Calculated properties

When Al5W in P6322 (stoichiometric crystal) is calculated with PBEsol + transition-state theory with r2SCAN vibrations (remark: the same calculation in r2SCAN missed its lab check on diffusion in compounds; a lower path may exist), the Ea(Df.u., ⊥ c, 300 °C) for net transport of whole formula units, non-tracer is 4.61 eV, the log10 D of whole formula units (D in cm²/s, net transport, not tracer) at 100 °C, perpendicular to the c axis is -61.1, the log10 D of whole formula units (D in cm²/s, net transport, not tracer) at 300 °C, perpendicular to the c axis is -39.3 and the log10 D of whole formula units (D in cm²/s, net transport, not tracer) at 400 °C, perpendicular to the c axis is -33.3.

We ran scalar-relativistic r2SCAN on the neon–germanium neutral-atom pair in isolation (ΔE = E_pair − ΣE_atom, lowest electronic state identified) (remark: not checked against measurements) and found that its pair potential V(r) at r = 0.45 Å is 875.7 eV, its pair potential V(r) at r = 0.5 Å is 644.6 eV, its pair potential V(r) at r = 0.6 Å is 372.8 eV, its pair potential V(r) at r = 0.7 Å is 228.8 eV, its pair potential V(r) at r = 0.8 Å is 137.8 eV and its pair potential V(r) at r = 0.9 Å is 82.00 eV.

When gaseous W(PF3)⁺ (sextet, cation of: (trifluorophosphine)tungsten) is calculated with ωB97X-D3(BJ), the Hirshfeld charge on W is 0.62 e, the Hirshfeld (stockholder) charge on the trifluorophosphane ligand is 0.38 e, the Hirshfeld spin population on the W atom is 4.71 and the Hirshfeld spin population on the trifluorophosphine ligand is 0.29.

When an O atom (bonded to 1 In, 1 Ga and 2 Zn; 3.57 Å from the defect) at an O vacancy (charge 0; the missing O was bonded to 2 In and 2 Zn; nearest metals Zn at 1.7 Å, In at 1.8 Å, In at 2.0 Å, Zn at 2.4 Å and Zn at 3.1 Å) in amorphous In-Ga-Zn oxide (In:Ga:Zn = 5:1:6) is calculated with LAK on r2SCAN geometries (remark: such values missed their lab check; a learned potential made the glass), the ¹⁷O quadrupole coupling C_Q (eQV_zz/h) is -2.11 MHz.

When Zr(C12H22N2Si2)2 (solid) (2 formula units per primitive cell of the C2/c molecular crystal) is calculated with rev-vdW-DF2 (remark: this method missed its lab check on differences between like compounds; this functional's sublimation energies depend on the pseudopotentials), the E_sub (no ZPE or thermal corrections) is 168.3 kJ/mol, the ΔH_subl at 298 K (est., static energy less 2RT) is 163.4 kJ/mol, the rigid-molecule static sublimation energy (in-crystal molecular geometry) is 176.4 kJ/mol and the energy of the gas-phase optimised molecule relative to the isolated molecule in its crystal conformation is -8.1 kJ/mol.

We ran DFT (PBEsol) on beryllium at the molybdenum position in alpha-MoSi2 in I4/mmm, tetragonal (remark: not checked against measurements) and found that its ΔEf at a hydrostatic volume change ΔV/V0 = -1.5% is -21 meV, its ΔEf at a hydrostatic volume change ΔV/V0 = +1.5% is 11 meV, its E_f(ε) − E_f(0) for biaxial strain ε = -2% in the (001) plane is -21 meV, its E_f(ε) − E_f(0) for biaxial strain ε = +2% in the (001) plane is -130 meV, its change in defect formation energy at -1% strain under uniaxial stress along [100] is -4 meV and its change in defect formation energy at +1% strain under uniaxial stress along [100] is -23 meV.

When In(CH3)3/InP(110) (clean surface) (coverage 0.68 per nm², reacted: split into InC2H6 (on In and P) and CH3 (on P), 1 In-C bond opened) is calculated with rev-vdW-DF2//r2SCAN+rVV10 (remark: the same calculation in r2SCAN+rVV10 missed its lab check; other products may be lower), the reactive chemisorption energy, gas-phase reference (negative = exothermic) is -1.74 eV.

We ran r2SCAN+rVV10 on a rearranged form of bare monoclinic HfO2(001), after adsorbing 8.5 HF per nm² (1.05 nm² cell) (remark: a rebuilt layer, which a real surface needn't reach) and found that its average Bader charge, before surface modification, on surface O atoms that receive 1 added H is -1.27 e, its Q_Bader (mean, after modification) of surface O bonded to 1 added H is -1.28 e, its ⟨d(O–Hf)⟩ of the intact back bonds before modification for surface O bonded to 1 of the added H atoms is 1.955 Å and its ⟨d(O–Hf)⟩ of the intact back bonds after modification for surface O bonded to 1 of the added H atoms is 2.089 Å.

When gaseous ZnEt2(py) (name: diethyl(pyridine)zinc) is calculated with ωB97X-D3(BJ), the ZPE is 6.009 eV.

We ran RPBE//r2SCAN+rVV10 on the etch step (*Ge)(*GeH)2GeH + HCl(g) → (*Ge)(*GeH)2GeCl + H2(g) (HCl replacing H) on Ge(110) surface with each topmost Ge atom bonded to one H atom (computational cell spanning 1.36 nm² in the surface plane) (remark: not checked against measurements) and found that its E_ads of the reactant (negative if bound) is 0.03 eV and its reaction energy ΔEr (free reactants → free products) is -0.47 eV.

When LiNbO3 in R3c, rhombohedral (LiNbO3-type crystal, 1D strain normal to (0001), transverse cell dimensions held constant) is calculated with r2SCAN meta-GGA, the effective elastic modulus of the slowest sound wave at tensile strain ε = 9% is 5.3 GPa.

When CH2Br⁺ formation from gas-phase CH2BrI (e⁻ + CH2BrI → CH2Br⁺ + I + 2e⁻) is calculated with CCSD(T)//ωB97X-D3(BJ), the thermochemical threshold at 0 K is 10.66 eV.

We ran r2SCAN meta-GGA on Al substituting for Ti at the (011) twin boundary in C54 TiSi2 (one solute atom per 1.13 nm², with a the shortest axis and c the longest) (remark: not checked against measurements; the fracture surfaces are metastable) and found that its change in ideal work of separation per segregant atom, Rice-Wang thermodynamic model, segregant remaining at its as-fractured site (negative if embrittling) is -1.95 eV, its Δ(2γ_int), solute left at its as-cleaved site is -0.28 J/m² and its E_seg^FS (substitutional in bulk TiSi2 → as-cleaved surface site, negative = bound) is -2.47 eV.

We ran r2SCAN+rVV10 on the band of the torsion of OH bonded to Ga (mixed with the bend of OH bonded to two Zn; 2 modes per cell) on amorphous InGaZnO4 surface model (OH coverage = 6.9 nm⁻²) (cell covering 1.2 square nanometres) (remark: one small patch, and a learned potential made the glass) and found that its contribution of the assigned motion to the band is 47 %.

We ran binary-encounter-Bethe (BEB) theory on Hartree-Fock orbitals with an ωB97M-V threshold on gaseous Mg(NEtMe)(OH) (name: (ethylmethylamido)(hydroxo)magnesium) (remark: not checked against measurements) and found that its total electron ionization (EI) cross-section maximum is 15.0 Å² and its energy of the electron-impact ionisation cross-section maximum is 74 eV.

We ran ωB97M-V//ωB97X-D3(BJ) on gaseous SeOF3 (name: trifluorooxoselenium) and found that its cation relaxation energy (E_relaxed − E_neutral geometry) is -2.03 eV and its energy of the relaxed anion relative to the anion at the neutral geometry is -1.05 eV.